Within r2SCAN, the Y-Ni-Ag compound Y2NiAg3 in Pmm2 is found to have a Bader volume averaged over Y sites of 16.4 Å³, a Bader volume averaged over Ni sites of 19.6 Å³ and a Bader volume averaged over Ag sites of 24.4 Å³.